V4O3F9 [P1] was studied in r2SCAN+U, where its effective electron mass at 2° to the a direction equals 4.0 m_0.

Within r2SCAN+U, Mn3Fe(PO4)4 [Pm, #6] is found to have an electron effective mass along the b axis of 0.85 m_0, a me* along c of 11 m_0 and an electron m* (∥ a) of 23 m_0.

Hg3BrF [Imm2, #44] was studied in r2SCAN+rVV10, where its electron effective mass along the b axis equals 0.10 m_0, its me* along c equals 0.39 m_0 and its electron m* (∥ a) equals 0.45 m_0.

Within r2SCAN meta-GGA, K3FeNp2O9 [P-3m1] is found to have an electron effective mass in the ab plane of 8.7 m_0.

Within r2SCAN+rVV10, Cs2SrYbSb2 [P-4m2, #115] is found to have an electron effective mass in the ab plane of 0.28 m_0 and a me* along c of 0.56 m_0.

Within r2SCAN meta-GGA, Sr2ScNbO6 [C2/m] is found to have an electron effective mass along the b axis of 0.52 m_0, a me* along c of 0.62 m_0 and an electron effective mass perpendicular to the bc plane of 6.6 m_0.

Within r2SCAN+rVV10, KZnPuS3 [Cmcm] is found to have a me* along c of 2.0 m_0 and an electron m* (∥ a) of 4.9 m_0.

C17H11Cl2N3Zn [P-1, #2] was studied in r2SCAN+rVV10, where its effective electron mass m*e (∥ [01−1]) equals 0.76 m_0 and its effective mass of electrons at an angle of 17° to [110] equals 38 m_0.

FrPrTe2 [R-3m, #166] was studied in r2SCAN+rVV10, where its electron effective mass in the ab plane equals 0.42 m_0 and its me* along c equals 0.62 m_0.

Within r2SCAN meta-GGA, zinc borate phosphate [Cm, #8] is found to have an effective electron mass at 22° to the a direction of 0.44 m_0, an electron effective mass in a direction tilted 22 degrees from the perpendicular to the ab plane of 0.44 m_0 and an electron effective mass along the b axis of 0.47 m_0.

Within r2SCAN+U, NaCrW2O8 [P2/c, #13] is found to have a me* along c of 1.5 m_0 and an electron effective mass along the b axis of 2.2 m_0.

Within r2SCAN meta-GGA, Rb3TcO3 [Cmcm, #63] is found to have an electron effective mass along the b axis of 39 m_0 and an electron m* (∥ a) of 43 m_0.

Within r2SCAN meta-GGA, cesium trivanadate [P21/m, #11] is found to have an electron effective mass along the b axis of 1.8 m_0 and an electron m* (∥ a) of 2.4 m_0.

Within r2SCAN+rVV10, LiTlHgS2 [C2/m, #12] is found to have an electron effective mass along the b axis of 0.25 m_0, an effective electron mass at 7° to the a direction of 0.33 m_0 and an electron effective mass in a direction tilted 7 degrees from the perpendicular to the ab plane of 1.4 m_0.

monoclinic SrBiO3 was studied in r2SCAN meta-GGA, where its effective electron mass at 22° to the c direction equals 0.25 m_0, its electron effective mass along the b axis equals 0.47 m_0 and its electron effective mass at 22° from the normal to the bc plane equals 0.65 m_0.

MgTi2O4 [P21] was studied in r2SCAN+U, where its effective mass of electrons at an angle of 8° to [101] equals 1.7 m_0, its effective electron mass at 22° to the a direction equals 5.6 m_0 and its electron effective mass along the b axis equals 29 m_0.

Within r2SCAN meta-GGA, La3Y13O24 [P1, #1] is found to have an effective electron mass at 16° to the a direction of 0.63 m_0, an effective mass of electrons at an angle of 22° to [110] of 0.65 m_0 and an electron effective mass in a direction tilted 12 degrees from the perpendicular to the ab plane of 0.67 m_0.

Within r2SCAN+rVV10, Cs3ErY2Te6 [C2/m, #12] is found to have an electron effective mass along the b axis of 0.41 m_0, an electron m* (∥ a) of 0.42 m_0 and a conduction-band effective mass normal to the (001) plane of 0.60 m_0.

Within r2SCAN+rVV10, C11H12N4O [P-1, #2] is found to have an effective electron mass at 4° to the a direction of 8.9 m_0 and an electron effective mass in a direction tilted 21 degrees from the perpendicular to the ab plane of 34 m_0.

KYGeSe4 [P21, #4] was studied in r2SCAN+rVV10, where its electron effective mass along the b axis equals 0.48 m_0, its effective electron mass at 3° to the a direction equals 2.5 m_0 and its electron effective mass in a direction tilted 3 degrees from the perpendicular to the ab plane equals 26 m_0.

Within r2SCAN+rVV10, BaCaFeSe3 [Cmcm, #63] is found to have an electron effective mass along the b axis of 4.0 m_0, an electron m* (∥ a) of 6.8 m_0 and a me* along c of 20 m_0.

Within r2SCAN meta-GGA, Sr2InRuO6 [C2/m] is found to have an effective mass of electrons at an angle of 24° to [101] of 2.1 m_0, an electron effective mass along the b axis of 3.4 m_0 and an effective mass of electrons at an angle of 10° to [10−1] of 3.5 m_0.

Within r2SCAN+rVV10, TlPdH2Cl8 [P-1, #2] is found to have an electron effective mass in a direction tilted 7 degrees from the perpendicular to the ab plane of 5.7 m_0 and an effective mass of electrons at an angle of 6° to [1−10] of 8.1 m_0.

Within r2SCAN meta-GGA, NaAgPbF6 [P42nm, #102] is found to have an electron effective mass in the ab plane of 0.75 m_0 and a me* along c of 0.70 m_0.